Formula; Symmetry; Method; Volume [Å^3/atom]
ordered Sc0.5In0.5N; P3m1; HSE06; 14.8
ordered Hf0.5Ti0.5IrNi2Ge2; I4mm; r2SCAN; 13.9